Simulation summary

Compound	Space group	Case	Theory	Remark	Result	experimental value
Nb4ZnSnC2	P-6m2	-	PET-MAD-S 1.6 (machine-learned potential)	without LO-TO splitting	highest Γ-point phonon frequency 585 1/cm	-
CaAg6Ga4	P-6m2	Sn_Ga (9-fold site), site fraction 1/12	PET-OMat-S (machine-learned potential)	-	substitutional energy 0.3 eV	-
hafnium mononitride	P6_3/mmc	-	vdW-DF-cx	doubtful: it includes the strain energy of another functional's geometry	ΔHf -2.1 eV per atom	HfN (cubic, Fm-3m): formation enthalpy = -373.6 kJ/mol (298 K)
Al5NAs4	Cm	neutral F_i, pure-element reservoirs, 30-atom supercell	SevenNet-l3i5 (machine-learned potential)	-	energy of formation -4.2 eV	-
LaYRh2Ge4	C2/m	neutral Ge_i, 32-atom supercell	BEEF-vdW	-	N(E) within ~0.4 eV of EF 0.367 states/eV per atom	-
Sn2GeSiO8	Imm2	(010) slab, 9.7-Å-thick slab	rigid-ion Morse (force field)	-	surface energy σ 1.7 J m-2	-
germanium(IV) sulfide	Fdd2	Sn_S (site 1 of 3), site fraction 1/24	PBE0	-	calculated max. energy gap near EF 3.386 eV; calculated E_gap (HOMO-LUMO) 3.386 eV	undoped GeS2 (phase not stated): band gap = 3.4 eV
Y3O	R-3c	F_O, site fraction 1/8	SevenNet-0 (machine-learned potential)	-	substitutional energy 1.3 eV	-
LiLuS2	I4_1/amd	(101) slab, 9.5-Å-thick slab	HSE06	-	surface energy σ 0.5 J m-2	-
CaIr2B2	-	(010) slab, ≈9-Å-thick layer	PBEsol	-	N(E) within ~0.2 eV of EF 0.404 states/eV per atom	-
Rh6In3B2Sn2	P-62m	neutral V_Rh, pure-element reservoirs, 26-atom supercell	PBEsol	-	energy of formation 1.9 eV	-
KInTe2	I4/mcm	neutral Te_i, pure-element reservoirs, 32-atom supercell	HSE06	doubtful: it includes the strain energy of another functional's geometry	energy of formation 1.4 eV	-
W4Ir4MnCo7	Cm	distant pair	HSE06	doubtful: it includes the strain energy of another functional's geometry	energy change ΔE on forming the pair from isolated defects 0.022 eV	-
ordered ZrS1.5Se0.5	Pmn2_1	-	HSE06+D3	-	calculated direct band gap 1.612 eV	-
SiC2N4	Pn-3m	-	LDA	-	median optical transition energy 6.012 eV	-
1T-silicon ditelluride	P-3m1	Cl_Te, site fraction 1/18	r2SCAN+rVV10	-	N(E) within ~0.4 eV of EF 0.331 states/eV per atom	-